Calculated properties

Mg$_2$BN$_2$Cl (#15), keeping the Mg$_2$BN$_2$Br lattice by hybrid DFT (HSE06) → theoretical smallest direct gap 5.016 eV
Zn3S2Te (I-4m2), -1.5% uniaxial strain along [001] by DD-RSH-CAM → theoretical smallest direct gap 2.550 eV
chlorine azide (#36) by HSE06+D3 (remark: doubtful: two programs disagree under rVV10) → lattice constant c 4.380 Å
Sn2TaSe4Te2 (P3m1) by r2SCAN+rVV10 → density of states within about 0.2 eV of the Fermi level 0.368 states/eV per atom